## CsMnSbCl6 [No. 149]
r2SCAN+U+rVV10 shifted to the HSE06 gap results
onset of direct absorption at 1 per μm: 4.33 eV
calculated onset above band gap: 0.02 eV
onset of direct absorption at 10 per μm: 4.42 eV
direct absorption at 589 nm: 0.00 per μm
efficiency of an ideal solar cell 0.5 μm thick by direct absorption: 0.0 %